Computed values

compound  symmetry  system  theory  remark  surface energy [J/m2]
K2GeF6  P63mc  (11-20) surface  r2SCAN meta-GGA  -  0.28
Mn2Al13  P-1, No. 2  (011) surface plane  r2SCAN meta-GGA  -  1.17
Ni5Pd2  Ibam  (101) surface  r2SCAN meta-GGA  -  1.79
Hf3SnN  Cmcm, No. 63  (001) surface plane  DFT-LDA  -  2.09
Sc16MnAl47  I4/mmm, No. 139  (001) surface plane  r2SCAN meta-GGA  -  1.47
Zr13Zn2  P-1, No. 2  (010) surface plane  r2SCAN meta-GGA  -  1.82
Ga2SnTe  I-42d, No. 122  (111) surface plane  r²SCAN+rVV10  -  0.68
AgIn5O8  F-43m  (100) surface  r²SCAN+rVV10  -  0.95
RaSr7Al12O24Se2  R3m, No. 160  (12-32) surface plane  r2SCAN meta-GGA  -  1.31
Cu2GeSe2S  Imm2, No. 44  (112) surface plane  r2SCAN meta-GGA  -  0.41
Ru16GaSi15  Fm-3m, No. 225  (211) surface plane  r2SCAN meta-GGA  -  2.12
Cu15ZnAl4  P4/mmm, No. 123  (113) surface plane  r2SCAN meta-GGA  -  1.63
Hf8C4N3  C2/m, No. 12  (001) surface plane  r2SCAN meta-GGA  -  1.86
Mg2SnO4  P4122  (110) surface  r2SCAN meta-GGA  -  1.38
BPS4  I222, No. 23  (011) surface plane  r²SCAN+rVV10  -  0.12
CuHg8Cd3Te12  P1, No. 1  (111) surface plane  r²SCAN+rVV10  -  0.31
Cr3Ir7  Amm2, No. 38  (011) surface plane  r2SCAN meta-GGA  -  2.96
Y3Zr2N4  C2/m, No. 12  (201) surface plane  r2SCAN meta-GGA  -  1.57
Tl2SnSe5  I4/mcm, No. 140  (211) surface plane  r²SCAN+rVV10  -  0.40
Y2Bi2O7  P21  (113) surface  r2SCAN meta-GGA  may be polar  0.85
NaCl-type GaTe  -  (111) surface plane  r2SCAN meta-GGA  -  0.18
DyCu4Hg  F-43m, No. 216  (100) surface plane  r2SCAN meta-GGA  -  1.57
Co19Si8B4  C2  (20-1) surface  r2SCAN meta-GGA  -  2.52
Sr2Zn5Si3  P4mm  (102) surface  r2SCAN meta-GGA  -  0.98